Computed values

Task: estimate the LAK on r2SCAN geometries result for a Ga atom (neighbours O at 1.86, 1.88, 1.95, 2.01 and 2.02 Å; nearest metal Zn at 2.79 Å; 2.38 Å from the defect) at an O vacancy (charge +2; the missing O was bonded to 1 In, 2 Ga and 1 Zn; nearest metals In at 2.3 Å, Zn at 2.3 Å, Ga at 2.4 Å, Ga at 2.7 Å and Ga at 2.9 Å) in a-InGaZnO$_{4}$ (remark: such values missed their lab check; a learned potential made the glass; includes a lasting rearrangement of the glass).
Answer: ⁷¹Ga quadrupolar coupling constant C_Q 13.1 MHz and quadrupolar asymmetry parameter η$_{Q}$ 0.74

Task: estimate the HSE06 result for a Si atom (bonded to 3 O at 1.60 to 1.63 Å and 1 C at 1.86 Å; 1.2 Å into the amorphous SiO2 from the interface at the C face (000-1) of 4H-SiC) in a stack of SiO$_{2}$/4H-SiC (polar faces, model 2) (remark: one small model of the interface).
Answer: IAO partial charge on Si in the ground state 1.66 e

Q: What does r2SCAN+rVV10 give for SiF$_{4}$ on O-precovered Mo(110) (half monolayer, threefold hollows, 2×1 periodicity) (non-dissociative adsorption, θ = 0.89 nm⁻²) (remark: partly dissociated, with a bond stretched by over 18%; at best metastable, as a reacted form is lower in r2SCAN+rVV10)?
A: The net charge of the adsorbed species by Bader partitioning is 0.02 e and the ΔΦ is 0.74 eV.

Q: What does transition-state theory on r2SCAN+rVV10 give for the reaction [C11H19O2]* + HfCl4 → Cl* + [C11H19O2]HfCl3* at a full inhibitor layer of 2,2,6,6-tetramethyl-3,5-heptanedione (enol) (bound by Hthd + OH* → C11H19O2* + H2O; 1.7 per nm²) on a-HfO$_{2}$ (6.7 OH/nm²) (1.19 nm² supercell, gas pressure 10 Pa) (remark: not checked against measurements; an unconfirmed saddle; in the adsorbed product the ligand only bridges to the surface; one patch of a glass that a learned potential made; with estimated vibrations)?
A: The log k$_{b}$ (base 10, backward reaction, s⁻¹) at 250 °C is 4.2.

Q: What does r2SCAN molecular dynamics give for a recoiling N atom in Si3N4 (β-Si3N4 structure, on a threefold axis, bonded to 3 Si, 182-atom cell at 0 K, kicked along [0.03 -0.27 0.24 1], 41° from pointing at a bonded neighbour, on a line that passes 0.9 Å from the N atom 2.7 Å ahead, one trajectory after a recoil of 17.2 eV)?
A: The kinetic energy of the primary knock-on atom at 293.1 fs is 0.04 eV.

Q: What does HISS give for chromium on a lattice site in silicon (Si) (spin state with total moment 2 μB for defect charge 0 and 3 μB for defect charge -1) (remark: may be a broken-symmetry spin state; this method missed its lab check)?
A: The (0/-1) charge transition level above the VBM is 1.04 eV and the (0/-1) charge transition level below the CBM is 0.38 eV.

Task: estimate the r2SCAN result for interstitial H next to interstitial H in zinc-blende GaAs (F-43m) (charge 0).
Answer: average Bader charge of 4 Ga atoms 2.5 Å from the defect center 0.68 e, average Bader charge of 4 As atoms 2.8 Å from the defect center -0.66 e, average Bader charge of 2 As atoms 2.9 Å from the defect center -0.66 e and average Bader charge of 4 Ga atoms 4.7 Å from the defect center 0.67 e

Q: What does transition-state theory on ωB97M-V//r2SCAN+rVV10 give for the reaction [C6H6N]* + GaMe3 → Me* + [C6H6N]GaMe2 (GaMe3 = trimethylgallium) at a full inhibitor layer of aniline (bound by aniline + OH* → C6H6N* + H2O; 4.5 per nm²) on a-Al$_{2}$O$_{3}$ (7.2 OH/nm²) (1.11 nm² supercell, gas pressure 10 Pa) (remark: not checked against measurements; from a constrained structure, not a true saddle; one patch of a glass that a learned potential made; the slab has a lower form; with estimated vibrations)?
A: The lg(k/s⁻¹) for the reaction starting from the adsorbed state, 250 °C is -14.3.

Q: What does optB88-vdW//rev-vdW-DF2 give for the reaction Ru(C2H5)Cp(CO)2* → RuCp(CO)2* + C2H5* on Ru(0001) precovered with 10.1 O per nm² (1.59 nm² cell) (remark: the same calculation in rev-vdW-DF2 missed its lab check on clean surfaces' barriers; it binds differently on the clean surface)?
A: The transition-state destabilization relative to the clean surface, both energies referenced to the gas (positive = less stable) is 1.62 eV.

Q: What does r2SCAN+rVV10 give for SiH2(NHtBu)2 adsorbed on amorphous SiO2 with 4.1 Si-CH3 per nm² (coverage 0.69 per nm², intact) (remark: one small patch, and a learned potential made the glass)?
A: The shortest hydrogen bond donated by the adsorbate's N-H group, H···O distance is 2.17 Å.

Task: estimate the rev-vdW-DF2 with HSE06 band edges result for Ru on Zr's site in ZrO2 (Pca21) (with the pure elements as reservoirs) (remark: not checked against measurements).
Answer: formation energy ΔE$_{f}$ with the Fermi level at the center of the bandgap 9.03 eV and most stable charge state with the Fermi level at midgap 0.00 e

Q: What does r2SCAN+rVV10 give for the reaction [C6H6N]* + TiCl4 → Cl* + [C6H6N]TiCl3 at a full inhibitor layer of aniline (bound by aniline + OH* → C6H6N* + H2O; 2.7 per nm²) on a-TiO$_{2}$ (4.1 OH/nm²) (in-plane cell area 1.46 nm²) (remark: not checked against measurements; in the adsorbed product the ligand only bridges to the surface; one patch of a glass that a learned potential made)?
A: The adsorbed-product state energy with respect to the isolated reactants is -1.18 eV.